First-principles data

Formula & Space group & System & Method & Result \\
\hline
PdSn2 & I41/acd & - & DFT-LDA & magnetization M 0.00 μB/atom \\
BaCu$_2$SnSe$_4$ & Ama2 & neutral Cu-site vacancy ($\mathrm{V_{Cu}}$), Cu-rich & DFT (r2SCAN) & defect formation enthalpy ΔH$_f$ 0.32 eV \\
Lu(SeO$_3$)F & P2$_1$/m & (010) surface plane & DFT (r2SCAN) & ionization potential 7.01 eV \\
Os$_5$Pt & Cmmm & - & r²SCAN with the RPA's correction & average E$_f$ of a set of vacancies after RPA correction 2.16 eV \\
NaV$_2$O$_4$ & Pmmn & - & r²SCAN+U & OH adsorption free energy 0.06 eV; oxygen evolution overpotential η 1.59 V; reaction free energy of the OH* → O* step 0.48 eV; abs(ΔG_O* − ΔG_OH* − 1.6 eV) 1.12 eV \\
pyrochlore Hg$_2$Nb$_2$O$_7$ & - & (110) surface plane & G0W0@r²SCAN, with the vacuum from r²SCAN & electron affinity χ of the lowest-energy surface from G_0W_0 4.25 eV; G0W0 ionization potential of the most stable surface 6.10 eV \\
Y$_3$Au$_2$ & P4/mbm & - & DFT (PBEsol) & crystallographic density D$_x$ 9.00 g/cc; E$_{hull}$ (compound itself excluded from the hull) 35 meV atom⁻¹; DOS at E$_F$ 1.21 per eV per atom \\
La$_2$PdCu$_5$ & P2$_1$/m & (102) surface plane & DFT (r2SCAN) & WF 2.53 eV \\
La$_4$Mg$_3$Al & R$\bar{3}$m & - & DFT (r2SCAN) & ΔE$_f$ -0.19 eV per atom \\
ordered CdSn$_{0.5}$Ge$_{0.5}$N$_2$ & Pmn2$_1$ & - & hybrid DFT (HSE06) & ΔE$_f$ 0.16 eV per atom \\
Ce$_2$SnO$_2$ & I4/mmm & (103) surface plane & DFT (r2SCAN) & WF 2.76 eV \\
BaSrMgWO6 & F-43m & - & hybrid DFT (HSE06) & magnetization M 0.00 μB/atom \\
Ag$_2$S$_3$ & Fdd2 & - & hybrid DFT (HSE06) & calculated smallest direct gap 2.23 eV; calculated band-gap energy (incl. SOC) 2.21 eV; crystallographic density D$_x$ 4.04 g/cc; E$_{hull}$ (compound itself excluded from the hull) 59 meV atom⁻¹ \\
ScInTe3 & Cmc21 & - & r²SCAN+rVV10 & exfoliation energy normalised by in-plane area 16.5 meV/Å²; exfoliation energy excluding the vdW contribution 3.49 meV/Å² \\
Co$_{14}$Ni & P4$_2$/mnm & (111) surface plane & DFT (r2SCAN) & surface energy σ 2.45 J/m2 \\
Na3SiTe3 & P21/c & - & r²SCAN+rVV10 & ΔE$_f$ -0.81 eV per atom \\